{"formula": "Ca2Ni3CuGa4", "sg": "P-4m2", "case": "neutral Ni vacancy (5-fold site), 30-atom cell", "xc": "HISS", "density of states within about 0.4 eV of the Fermi level [states/eV per atom]": 0.391}
{"formula": "Pb3Sr5F", "sg": "Fmmm", "case": "P dopant on a F site, substitution level 1/4", "xc": "r2SCAN+rVV10", "remark": "doubtful: a label or description may not fit the structure that was computed", "density of states within about 0.4 eV of the Fermi level [states/eV per atom]": 0.510}